Task: estimate the DFT-r2SCAN result for IrSi (space group Pnma) (MnP prototype, b < a < c setting, pure shear stress on (100) along [010], other strains free to relax).
Answer: separation of the iridium–silicon neighbours most extended by the load when sheared to 14% strain 2.924 Å and separation of the iridium–silicon neighbours most extended by the load when sheared to 17.5% strain 3.055 Å